{"compound": "Zr3TiAs4", "space_group": "P3m1", "system": "(11-20) surface, 3.7 Å film", "method": "r2SCAN+SOC", "electronic density of states near the Fermi level (within about 0.2 eV) [states/eV per atom]": 0.513}
{"compound": "trigonal Al₅InP₄Sb₂", "space_group": "P3m1, trigonal", "system": "neutral vacant aluminum site (site 1 of 5), 48-site supercell", "method": "r2SCAN+SOC", "electronic density of states near the Fermi level (within about 0.4 eV) [states/eV per atom]": 0.175}
{"compound": "tetragonal Na₂RbSbO₄", "space_group": "I-42m, tetragonal", "method": "GGA-PBEsol", "arithmetic mean of the Voigt and Reuss shear moduli [GPa]": 18.60, "Young's modulus (Voigt–Reuss–Hill average) [GPa]": 48.08, "elastic stiffness coefficient c11 [GPa]": 88.42, "elastic stiffness coefficient c12 [GPa]": 27.50, "elastic stiffness coefficient c13 [GPa]": 26.55}
{"compound": "tetragonal Pt₁₄FeMo", "space_group": "P4/mmm, tetragonal", "system": "neutral vacant platinum site (site 4 of 5), 32-site supercell", "method": "r²SCAN", "mean outward NN displacement Δr around the defect [angstrom]": -0.074, "max. displacement of host atoms [angstrom]": 0.087}
{"compound": "In₃Ag₃Mg", "system": "slab cut parallel to the (0001) plane, ≈11-Å-thick layer with the outermost In substituted by Zn, indices in the ordered crystal's lattice basis", "method": "GGA-PBEsol", "average nearest-neighbor distance [angstrom]": 2.680, "vertical distance between the top and bottom atoms [angstrom]": 8.545, "substituent–host nearest-neighbor distance in the film [angstrom]": 2.623}
{"compound": "trigonal Mn₆BGe₂", "space_group": "P31m, trigonal", "system": "neutral manganese-on-germanium antisite, 27-site supercell", "method": "GGA-PBEsol", "remark": "doubtful", "electronic density of states near the Fermi level (within about 0.4 eV) [states/eV per atom]": 0.934, "spin polarization ratio near the Fermi energy [%]": 35.74, "total spin moment per cell [μB]": 15.96, "largest local magnetic moment (spin contribution) [μB]": 2.607}
{"compound": "orthorhombic PtSi₂", "space_group": "Pnnm, orthorhombic", "system": "platinum-site iridium, 1 in every 8 substituted", "method": "vdW-DF-C09", "electronic density of states near the Fermi level (within about 0.4 eV) [states/eV per atom]": 0.342}
{"compound": "orthorhombic AlMg₅Ca₆", "space_group": "Immm, orthorhombic", "method": "r²SCAN", "formation enthalpy [eV per atom]": -0.11}
{"compound": "(010)-oriented orthorhombic AgCaSb surface", "space_group": "Pnma, orthorhombic", "system": "6.8 Å thick layer", "method": "HSE12", "E_vac − E_VBM [eV]": 4.51}
{"compound": "orthorhombic nickel molybdate", "space_group": "Cmcm, orthorhombic", "method": "optB88-vdW", "net spin moment [Bohr magnetons per atom]": 0.33}
{"compound": "Pd2AsSe", "space_group": "P21/c", "system": "(001) surface, 11.4 Å film", "method": "r²SCAN", "average nearest-neighbor distance [angstrom]": 2.474, "slab thickness between the outermost nuclei [angstrom]": 11.20, "closest atom–atom distance [angstrom]": 2.423}
{"compound": "(110)-oriented tetragonal Ni₄Sc₅Mg surface", "space_group": "P4/mmm, tetragonal", "system": "4.5 Å thick layer", "method": "HSE06", "calculated band-gap energy [eV]": 0.00}
{"compound": "monoclinic Bi₃RhMn", "space_group": "C2/m, monoclinic", "system": "manganese-site rhenium (10-fold site), 1 in every 6 substituted", "method": "PET-OMat-S (machine-learned potential)", "substitution energy E_sub [eV]": 2.20}
{"compound": "(001)-oriented tetragonal Fr₅HF₄ surface", "space_group": "I4/m, tetragonal", "system": "9.2 Å thick layer", "method": "HSE06", "E_vac − E_VBM [eV]": 3.78}
{"compound": "In8TeS2Se5", "space_group": "P3m1", "method": "CAM-B3LYP", "calculated maximum gap around the Fermi energy [eV]": 3.238, "calculated occupied-unoccupied gap [eV]": 3.238}
{"compound": "AgCuAl2Te4", "space_group": "I-42m", "system": "(100) surface, 15.2 Å film", "method": "GGA-PBEsol", "EA [eV]": 4.55}
{"compound": "(010)-oriented orthorhombic PbTe₂ surface", "space_group": "Pnnm, orthorhombic", "system": "11.8 Å thick layer", "method": "BEEF-vdW", "EA [eV]": 4.31}
{"compound": "tetragonal Pt₂Co", "space_group": "I4/mmm, tetragonal", "system": "platinum-site palladium, 1 in every 18 substituted", "method": "r²SCAN", "substitution energy E_sub [eV]": 0.12}
{"compound": "TiNb", "space_group": "P4/nmm", "system": "(001) surface, 19.3 Å film", "method": "GGA-PBEsol", "calculated band-gap energy [eV]": 0.00}
{"compound": "tetragonal Al₂CuCr", "space_group": "P4/mmm, tetragonal", "system": "neutral vacant chromium site, 32-atom supercell, elemental reference states", "method": "r2SCAN+rVV10", "defect formation enthalpy ΔHf [eV]": 0.20}
{"compound": "hexagonal Ga₃IrMg₃Ge₂", "space_group": "P-62m, hexagonal", "method": "rMGGAC", "electronic density of states near the Fermi level (within about 0.2 eV) [states/eV per atom]": 0.369}
{"compound": "(110)-oriented orthorhombic NiTeO₄ surface", "space_group": "Imma, orthorhombic", "system": "4.3 Å thick layer", "method": "r²SCAN", "remark": "not the ground state", "surface energy per unit area [J m⁻²]": 0.78}
{"compound": "(101)-oriented tetragonal In₄CuNi surface", "space_group": "P4/mmm, tetragonal", "system": "14.3 Å thick layer", "method": "PET-OMat-S (machine-learned potential)", "surface energy per unit area [J m⁻²]": 0.67}
{"compound": "tetragonal NbLaPO", "space_group": "P4/nmm, tetragonal", "method": "HSE06", "electronic density of states near the Fermi level (within about 0.2 eV) [states/eV per atom]": 0.339}
{"compound": "monoclinic Bi₂Sb₄SeTe₈", "space_group": "Cm, monoclinic", "system": "nanosheet, layer count 1", "method": "r2SCAN+D3(BJ)", "remark": "doubtful", "E_vac − E_VBM [eV]": 5.19}
{"compound": "Li2AgTlCl6", "space_group": "R3", "system": "Ge substituting for Tl, 1 in 4", "method": "r2SCAN+rVV10", "substitution energy E_sub [eV]": 0.43}
{"compound": "(001)-oriented tetragonal MnScGe surface", "space_group": "I4/mmm, tetragonal", "system": "6.7 Å thick layer", "method": "LDA", "E_vac − EF [eV]": 3.54}
{"compound": "Y4PdGa12", "space_group": "Im-3m", "system": "Sc substituting for Y, 12.5% Sc", "method": "r2SCAN+D3(BJ)", "remark": "doubtful", "electronic density of states near the Fermi level (within about 0.4 eV) [states/eV per atom]": 0.229}
{"compound": "orthorhombic AlGa₂Ca₅", "space_group": "Fmmm, orthorhombic", "system": "neutral helium interstitial, 32-atom supercell, elemental reference states", "method": "LDA", "remark": "doubtful: it includes the strain energy of another functional's geometry", "defect formation enthalpy ΔHf [eV]": 0.38}
{"compound": "(010)-oriented orthorhombic Pb₃TeO₄I₂ surface", "space_group": "Amm2, orthorhombic", "system": "8.6 Å thick layer", "method": "r2SCAN+rVV10", "surface energy per unit area [J m⁻²]": 0.70}
{"compound": "(100)-oriented tetragonal InPd₂Th₂ surface", "space_group": "P4/mbm, tetragonal", "system": "11.7 Å thick layer", "method": "BEEF-vdW", "electronic density of states near the Fermi level (within about 0.2 eV) [states/eV per atom]": 0.920}
{"compound": "hexagonal SnZnNb₄C₂", "space_group": "P-6m2, hexagonal", "method": "PET-MAD-S 1.6 (machine-learned potential)", "elastic stiffness coefficient c44 [GPa]": 94.73, "νH": 0.290, "longitudinal sound velocity vl (polycrystalline) [km/s]": 5.449, "vt (polycrystal) [km/s]": 2.961, "Debye temperature (elastic) [K]": 398.0}